{"formula": "elementary step CH3CH* + * → CH3* + CH* on Mo(110)", "xc": "rev-vdW-DF2", "remark": "not checked against measurements", "ΔrE for separately adsorbed species [eV]": -0.81}
{"formula": "hydrogenated amorphous silicon carbonitride (SiCN:H) with 39% H (modelled as Si36N22C28H54)", "case": "reaction Si-H + NH3 → Si-NH2 + H2 of one molecule with one Si-H bond, at one 1.49 Å bond picked for a low transition state, with the attacked Si bonded to 1 H, 1 N and 2 C, and the leaving H to 1 Si", "xc": "PBE0-D3(BJ) on r2SCAN+rVV10 geometries", "remark": "the same calculation in r2SCAN+rVV10 missed its lab check on reaction energies; the glass is a bond-switching model", "E_products − E_reactants (free molecule and empty glass as reactants, byproduct removed to the gas phase) [eV]": -0.57}
{"formula": "α-AlF3(01-12) at its sixfold site", "case": "ligand transfer F* + BCl3 → Cl* + BFCl2, which hands Cl to a top Al atom (originally bonded to 6 F; already with 2 Cl in place of as many F), 1.92 nm² cell", "xc": "r2SCAN+rVV10", "remark": "not checked against measurements; the product has a lower form", "energy of the separated products relative to the separated reactants [eV]": 2.27, "E_des of the gaseous product [eV]": 0.66}
{"formula": "SiCl3F* → SiCl3* + F* on the Si-terminated CoSi2(111) surface", "xc": "RPBE//rev-vdW-DF2", "remark": "not checked against measurements", "ΔrE for separately adsorbed species [eV]": -0.16}
{"formula": "loss of one H atom from adsorbed CH3CHCH2 to the N/Ti-terminated TiN(100) surface, leaving CH3CHCH* and H*", "xc": "RPBE//rev-vdW-DF2", "remark": "not checked against measurements", "ΔrE for separately adsorbed species [eV]": 0.97}
{"formula": "amorphous SiO2 surface bearing 4.1 OH groups per nm²", "case": "reaction [C6H4N3]* + HfCp(NMe2)3 → NMe2* + [C6H4N3]Hf(C5H5)(NMe2)2 (HfCp(NMe2)3 = (cyclopentadienyl)tris(dimethylamido)hafnium) at a full inhibitor layer of benzotriazole (bound by benzotriazole + OH* → C6H4N3* + H2O; 2.1 per nm²), surface cell area 1.45 nm²", "xc": "optB88-vdW//r2SCAN+rVV10", "remark": "not checked against measurements; one patch of a glass that a learned potential made; the slab has a lower form", "reaction energy to the adsorbed products, relative to the separated reactants [eV]": -1.65}
{"formula": "a-Si3N4 slab terminated by NH2 (4.3 nm⁻²) and NH (4.3 nm⁻²)", "case": "reaction Ru(chd)(CO)3 → Ru(chd)(CO)2* + CO (Ru(chd)(CO)3 = tricarbonyl(1,3-cyclohexadiene)ruthenium), surface cell area 1.16 nm²", "xc": "HSE06-D3(BJ)//r2SCAN+rVV10", "remark": "not checked against measurements; its edge-sharing tetrahedra may be unusually reactive; one patch of a glass that a learned potential made; the slab has a lower form", "reaction energy to the adsorbed products, relative to the separated reactants [eV]": 0.08, "reaction energy to the fully separated products, referenced to the separated reactants [eV]": 0.29, "by-product desorption energy [eV]": 0.21}
{"formula": "SiF4* → SiF3* + F* on the Si-terminated tetragonal WSi2(112) surface", "xc": "r2SCAN+rVV10//rev-vdW-DF2", "remark": "not checked against measurements", "ΔrE for separately adsorbed species [eV]": -1.12}
{"formula": "elementary step RuO(OH)* + * → RuO* + OH* on Ru(10-15)", "xc": "rev-vdW-DF2", "remark": "this method puts whole depositions too far uphill", "ΔrE for separately adsorbed species [eV]": -0.46}
{"formula": "the reaction Ti(CH2)* → Ti* + CH2* on Si-terminated C49-TiSi2(021) (axes a < c < b)", "xc": "r2SCAN+rVV10//rev-vdW-DF2", "remark": "this method puts whole depositions too far uphill", "ΔrE for separately adsorbed species [eV]": -0.02}
{"formula": "amorphous Al2O3 surface bearing 7.2 OH groups per nm²", "case": "reaction [C4H9O3P]H* + MoCl5 → [C4H9O3P]MoCl4* + HCl at a full inhibitor layer of butylphosphonic acid (bound by BuPO3H2 + OH* → PC4H10O3* + H2O; 5.4 per nm²), less one molecule per cell,, surface cell area 1.11 nm²", "xc": "r2SCAN+rVV10", "remark": "not checked against measurements; a chelated product may be lower; one patch of a glass that a learned potential made; the reference layer relaxed to a lower form; the slab has a lower form", "reaction energy to the fully separated products, referenced to the separated reactants [eV]": -0.61}
{"formula": "bare Cu(111)", "case": "reaction [C4H9O3P]H* + Ru(EtCp)2 → [C4H9O3P]Ru(EtCp)* + EtCpH (Ru(EtCp)2 = bis(ethylcyclopentadienyl)ruthenium) at a full inhibitor layer of butylphosphonic acid (bound by BuPO3H2 → PC4H10O3* + ½ H2; 5.4 per nm²), less one molecule per cell,, 1.48 nm² cell", "xc": "optB88-vdW//r2SCAN+rVV10", "remark": "not checked against measurements; the reference layer relaxed to a lower form", "reaction energy to the adsorbed products, relative to the separated reactants [eV]": 1.41, "reaction energy to the fully separated products, referenced to the separated reactants [eV]": 2.54}
{"formula": "reaction tmeda* → CH3N(CH3)CH2CHN(CH3)CH3* + H* on Ni(111)", "case": "tmeda: tetramethylethylenediamine", "xc": "r2SCAN+rVV10//rev-vdW-DF2", "remark": "not checked against measurements", "ΔrE for separately adsorbed species [eV]": -0.23}
{"formula": "the reaction MoH* + H* → Mo* + H2* on Si-terminated hexagonal MoSi2(10-11)", "xc": "r2SCAN+rVV10//rev-vdW-DF2", "remark": "this method puts whole depositions too far uphill", "ΔrE for separately adsorbed species [eV]": 0.99}
{"formula": "step AlH3(ad) + [Co(tmeda)Cl2](ad) → AlH3Cl(ad) + [Co(tmeda)Cl](ad) at the Al/Co-terminated (110) face of CoAl", "case": "tmeda: tetramethylethylenediamine", "xc": "RPBE//rev-vdW-DF2", "remark": "this method puts whole depositions too far uphill; may include the slab's own magnetism", "ΔrE for separately adsorbed species [eV]": -0.83}
{"formula": "dissociation of adsorbed CN into C and N adatoms on Rh(111) at an initial N coverage of 6.0 nm⁻²", "case": "supercell area of 1.01 nm²", "xc": "optB88-vdW//rev-vdW-DF2", "remark": "not checked against measurements; the layer rearranges into a lower form than its reference; the layer has a lower arrangement that the search missed", "ΔrE for separately adsorbed species [eV]": 0.78}
{"formula": "Si(001) surface with a 2×1 surface unit cell and H termination", "case": "reaction SiH2(g) + H* → SiH3* (insertion in a surface bond) at a surface Ge atom next to Si, 2.36 nm² supercell", "xc": "ωB97M-V//r2SCAN+rVV10 with a CCSD(T) cluster correction", "remark": "not checked against measurements; a structure isn't fully relaxed", "E_rxn (product vs. separated reactants) [eV]": -2.88}
{"formula": "tungsten (110) surface with an ordered (2×1) oxygen adlayer in three-fold hollows at half-monolayer coverage", "case": "reaction Hf(NEtMe)4 → C12H31HfN4* + H* (by C-H scission, on the surface's metal atoms; Hf(NEtMe)4 = tetrakis(ethylmethylamido)hafnium), surface cell area 1.13 nm²", "xc": "rev-vdW-DF2//r2SCAN+rVV10", "remark": "not checked against measurements", "reaction energy before product desorption, relative to the separated reactants, with the surface annealed [eV]": -2.44}
{"formula": "Si22C22O33H66 supercell representing low-k OSG (SiCOH) with one terminal methyl per Si", "case": "reaction Si-O + HBr → Si-Br + H-O of one molecule with one Si-O bond, for one representative 1.63 Å Si–O bond, attacked Si coordinated by 3 O and 1 C, leaving O by 2 Si, Si–O–Si angle 133°", "xc": "rev-vdW-DF2 on r2SCAN+rVV10 geometries", "remark": "the same calculation in r2SCAN+rVV10 missed its lab check on reaction energies; the glass is a bond-switching model", "net reaction energy E_rxn (reference: molecule in vacuum and empty glass matrix, negative values favorable) [eV]": 0.45}
{"formula": "Si(100)-(2×1) with two H per dimer, one on each dimer atom", "case": "reaction SiMe3(NMe2) → SiMe3* + NMe2* (opening one of the surface's Si-Si bonds; SiMe3(NMe2) = (dimethylamino)trimethylsilane), surface cell area 1.18 nm²", "xc": "r2SCAN+rVV10", "remark": "not checked against measurements", "reaction energy to the adsorbed products, relative to the separated reactants [eV]": 0.04}
{"formula": "breaking of the H–O bond of surface-bound OH, giving H* and O*, on Ir(111) predosed to 5.8 O per nm²", "case": "supercell area of 1.03 nm²", "xc": "r2SCAN+rVV10//rev-vdW-DF2", "remark": "not checked against measurements", "ΔrE for separately adsorbed species [eV]": 0.08}
{"formula": "Al(CH3)2Cl* + TiF4* -> Al(CH3)2ClF* + TiF3* on γ-TiAl(110) with Al termination", "xc": "optB88-vdW//rev-vdW-DF2", "remark": "this method puts whole depositions too far uphill", "ΔrE for separately adsorbed species [eV]": 0.35}
{"formula": "otherwise H-passivated 4H-SiC(0001)", "case": "reaction C2H5* → H* + C2H4(g) (β-hydride elimination; the group's β H atom goes to the Si atom that bore the alkyl) at two neighbouring top atoms (Si-C2H5 and Si-H), 0.98 nm² supercell", "xc": "ωB97M-V//r2SCAN+rVV10", "remark": "not checked against measurements", "reaction energy ΔEr to the isolated products [eV]": 1.46, "energy of reaction to the adsorbed products (desorption not included) [eV]": 1.29, "product desorption energy [eV]": 0.17}
{"formula": "loss of one H atom from adsorbed CH3CCH2 to the Ni/Si-terminated NiSi(111) surface, leaving CH3CCH* and H*", "xc": "r2SCAN+rVV10//rev-vdW-DF2", "remark": "not checked against measurements", "ΔrE for separately adsorbed species [eV]": 0.06}
{"formula": "the reaction BHN(C(CH3)(NCH(CH3)2))(CH(CH3)2)* → BN(C(CH3)(NCH(CH3)2))(CH(CH3)2)* + H* on Co(0001)", "xc": "rev-vdW-DF2", "remark": "not checked against measurements", "ΔrE for separately adsorbed species [eV]": -0.32}
{"formula": "the reaction cyclo[C(CH2)CHCHCHCH]* → cyclo[C(CH2)CCHCHCH]* + H* on Pt(111)", "xc": "optB88-vdW//rev-vdW-DF2", "remark": "not checked against measurements", "ΔrE for separately adsorbed species [eV]": 0.95}
{"formula": "elementary step Al(CH3)I2* + * → Al(CH3)I* + I* on θ-CuAl2(001) with Al termination", "xc": "optB88-vdW//rev-vdW-DF2", "remark": "this method puts whole depositions too far uphill", "ΔrE for separately adsorbed species [eV]": 0.07}
{"formula": "the reaction CH3CH* → CH3* + CH* on Si-terminated NbSi2(10-12)", "xc": "optB88-vdW//rev-vdW-DF2", "remark": "not checked against measurements", "ΔrE for separately adsorbed species [eV]": -0.44}
{"formula": "Cl-terminated Si(001)-(2×1) under +1.5% biaxial strain", "case": "reaction Sn (second layer) + Si (top layer) → Sn (top layer) + Si (second layer) (direct exchange between the top two layers; the two bonded atoms swap places directly, with no adatom or vacancy to help), 2.44 nm² supercell", "xc": "HSE06-D3(BJ)//r2SCAN+rVV10", "remark": "not checked against measurements", "ΔrE [eV]": 0.08}
{"formula": "the reaction Ru(C6H6)(chd)* → Ru(cyclo[CH2CHCHCHCHCH])(C6H6)* + H* on Ru/Si-terminated CsCl-type RuSi(110)", "case": "chd: 1,3-cyclohexadiene", "xc": "rev-vdW-DF2", "remark": "this method puts whole depositions too far uphill", "ΔrE for separately adsorbed species [eV]": -0.71}
{"formula": "loss of one H atom from adsorbed NH2CH2CH2N to the Al/Ni-terminated NiAl(110) surface, leaving NHCH2CH2N* and H*", "xc": "RPBE//rev-vdW-DF2", "remark": "not checked against measurements", "ΔrE for separately adsorbed species [eV]": 0.24}
{"formula": "Hf2Si2O5N2 (amorphous)", "case": "reaction Hf-O + HF → Hf-F + H-O of one molecule with one Hf-O bond, attack on Hf bonded to 6 O, cleaving one 1.96 Å bond to O that bridges 2 Hf at 147°, site chosen for low product energy", "xc": "r2SCAN+rVV10", "remark": "this method missed its lab check on reaction energies; a learned potential made the glass; other bonds change too; the search is unsure in glasses with a metal; the molecule splits at another bond first; the attacked bond doesn't fully break", "net reaction energy E_rxn (reference: molecule in vacuum and empty glass matrix, negative values favorable) [eV]": -2.71}